First-principles data

[r2SCAN on HSE06 geometries] Ga1 P1, Mn substitutional on Ga (MnGa), charge 0, spin 2, about C3v symmetry, nucleus: Ga with 4 P at 2.36 to 2.37 Å, 3.82 Å from the atom with the most spin, mean of 3 alike (remark: the isotropic part lacks core polarization; in a test radical the isotropic part was over 25% off the all-electron value): isotropic hyperfine parameter a(⁶⁹Ga) = 14.7 MHz, anisotropic part (A∥ − a_iso)/2 of the ⁶⁹Ga hyperfine interaction = -0.09 MHz
[DFT-HSE06] Ga1 N1, complex of a Sc substitutional on Ga and F at an interstitial site (Sc_Ga–F_i), charge 0, spin 1/2, about Cs symmetry, nucleus: Ga with 4 N at 1.95 Å, 1.95 Å from the atom with the most spin, mean of 2 alike (remark: this charge is never the stable one; the isotropic part lacks core polarization): isotropic hyperfine parameter a(⁶⁹Ga) = -76.5 MHz, anisotropic part (A∥ − a_iso)/2 of the ⁶⁹Ga hyperfine interaction = -1.92 MHz
[r2SCAN on HSE06 geometries] monoclinic Ga2O3, complex of a Fe substitutional on Ga and H at an interstitial site (Fe_Ga–H_i), charge 0, spin 2, on the Ga site with 6 O at a mean 2.00 Å, about C1 symmetry, nucleus: Ga with 4 O at 1.81 to 1.86 Å, 3.38 Å from the atom with the most spin (remark: the isotropic part lacks core polarization; in a test radical the isotropic part was over 25% off the all-electron value): isotropic hyperfine parameter a(⁶⁹Ga) = 12.4 MHz, anisotropic part (A∥ − a_iso)/2 of the ⁶⁹Ga hyperfine interaction = 0.72 MHz
[DFT-HSE06] As1 Ga1, Cr substitutional on Ga (CrGa), charge -1, spin 2, about Cs symmetry, nucleus: Ga with 4 As at 2.44 to 2.47 Å, 3.99 Å from the atom with the most spin, mean of 4 alike (remark: the isotropic part lacks core polarization): isotropic hyperfine parameter a(⁶⁹Ga) = 20.7 MHz, anisotropic part (A∥ − a_iso)/2 of the ⁶⁹Ga hyperfine interaction = 0.53 MHz